Computed values

| compound | symmetry | functional | volume-specific absorption cross-section σ_abs/V of a small sphere in H₂O (400–700 nm) [μm²/μm³] | volume-specific absorption cross-section σ_abs/V of a small sphere in H₂O (700–1350 nm) [μm²/μm³] |
|---|---|---|---|---|
| MgZn12 | I4/mmm | r2SCAN meta-GGA | 6.0 | 1.8 |
| MgPtTe | F-43m | r2SCAN meta-GGA | 9.7 | 5.6 |
| Sn2Bi2Po5 | P-3m1 | r²SCAN+rVV10 | 6.5 | 1.4 |
| TaRu3 | Imm2 | r2SCAN meta-GGA | 7.2 | 2.7 |
| Hf2ZrS | Cmcm | r2SCAN meta-GGA | 14 | 4.3 |
| Ba2Pd4Zn3Ga | P-4m2 | r2SCAN meta-GGA | 28 | 5.4 |
| ScMg5Ag4 | P4/mmm | r2SCAN meta-GGA | 15 | 3.4 |
| Hf2Au6Zn | C2/m | r2SCAN meta-GGA | 14 | 5.9 |
| Ni8ZnGe2 | Immm | r2SCAN meta-GGA | 22 | 3.8 |
| MgSn2 | R-3m | r2SCAN meta-GGA | 10 | 2.8 |
| BaAuAl2 | R-3m | r2SCAN meta-GGA | 18 | 9.6 |
| Sr3In2Sn9 | Immm | r2SCAN meta-GGA | 11 | 3.4 |
| La3Ga5 | Cmcm | r2SCAN meta-GGA | 16 | 5.0 |
| C15 PrFe2 | - | r2SCAN meta-GGA | 14 | 4.0 |
| HfZrN2 | P63/mmc | r2SCAN meta-GGA | 23 | 2.4 |
| La5Ru2Ge | I4/mcm | r2SCAN meta-GGA | 12 | 3.8 |